DFT results

* Si0.5Ge0.5(100), with OH on each dimer's Si and H on its Ge, on alternate sides of the row versus methylated amorphous SiO2 (a model of SiOCH), with 2.8 Si-CH3 and 1.4 OH per nm², initial uptake of bis(ethylcyclopentadienyl)ruthenium with no inhibitor, precursor supplied at 10 Pa: transition-state theory on r²SCAN+rVV10 (no better than guessing on published processes) (remark: this method missed its lab check on sticking probabilities; first steps on ideal surfaces, not a film's selectivity; one patch of a glass that a learned potential made; the limits are for a further step that takes 1 s or no time; the slab may have a lower form; this approach missed its lab check on selectivity; uptake on SiOCH may be too high; uptake on hydroxylated SiGe may be too high) lower limit of log10 of the uptake rate on hydroxylated SiGe over that on SiOCH (150 °C) -0.2, upper limit of log10 of the uptake rate on hydroxylated SiGe over that on SiOCH (150 °C) 3.7